First-principles data

DD-RSH-CAM predicts that substitutional silicon on the oxygen site in cubic SrTiO3 (#221) (remark: the perfect host is probably unstable at 0 K; this charge state isn't settled) has a distance from the Si atom to its nearest neighbour, O (charge +6) of 1.61 Å, a displacement of the Si atom from the lattice site (charge +6) of 1.67 Å, a distance from the Si atom to its nearest neighbour, O (charge +4) of 1.64 Å, a displacement of the Si atom from the lattice site (charge +4) of 0.94 Å, a distance from the Si atom to its nearest neighbour, O (charge +1) of 1.69 Å and a displacement of the Si atom from the lattice site (charge +1) of 0.85 Å.